{"formula": "PdRuF6", "sg": "P-3", "xc": "DFT (PBEsol)", "enthalpy of formation [eV/atom]": -1.4}
{"formula": "RbRuF6", "sg": "R-3m", "xc": "r2SCAN meta-GGA", "enthalpy of formation [eV/atom]": -2.4}
{"formula": "Bi4Se3Te3", "sg": "R-3m", "xc": "rev-vdW-DF2", "enthalpy of formation [eV/atom]": -0.3}
{"formula": "TiAl3", "sg": "Fm-3m", "xc": "MACE-MPA-0 (machine-learned potential)", "enthalpy of formation [eV/atom]": 0.1, "experiment": "TiAl3 (I4/mmm): formation enthalpy = -34 kcal/mol"}
{"formula": "Ti3Ga2", "sg": "P4/mbm", "xc": "PET-OMAD-S (machine-learned potential)", "enthalpy of formation [eV/atom]": -0.5}
{"formula": "TiRe2S4Se2", "sg": "P3m1", "xc": "r²SCAN+D3(BJ)", "enthalpy of formation [eV/atom]": -0.6}
{"formula": "TiMoCo3Pt3", "sg": "P-4m2", "xc": "WC", "remark": "doubtful: it includes the strain energy of another functional's geometry", "enthalpy of formation [eV/atom]": -0.3}
{"formula": "InAlNSb", "sg": "P3m1", "xc": "HSE06 hybrid DFT", "remark": "doubtful: it includes the strain energy of another functional's geometry", "enthalpy of formation [eV/atom]": -0.1}
{"formula": "TaSiAs", "sg": "P3112", "xc": "mBEEF", "enthalpy of formation [eV/atom]": -0.2}
{"formula": "CoGaAl2", "sg": "Cmcm", "xc": "HSE06 hybrid DFT", "enthalpy of formation [eV/atom]": -0.2}
{"formula": "WCo4Ti5", "sg": "P4/mmm", "xc": "r2SCAN meta-GGA", "remark": "doubtful: the cells may be in different spin or electronic states, so their differences needn't come from the stated change", "enthalpy of formation [eV/atom]": -0.2}
{"formula": "Mo2Ga2C", "sg": "P63/mmc", "xc": "BEEF-vdW", "enthalpy of formation [eV/atom]": -0.2}
{"formula": "CsKCa2Bi2", "sg": "P4mm", "xc": "r2SCAN meta-GGA", "enthalpy of formation [eV/atom]": -0.9}
{"formula": "Ti6CSb", "sg": "R-3", "xc": "DFT (PBEsol)", "enthalpy of formation [eV/atom]": -0.4}
{"formula": "FeCo4Pt", "sg": "F-43m", "xc": "HSE06 hybrid DFT", "enthalpy of formation [eV/atom]": -0.2}
{"formula": "ZnSnO3", "sg": "R-3c", "xc": "RPA@r²SCAN", "enthalpy of formation [eV/atom]": -1.8}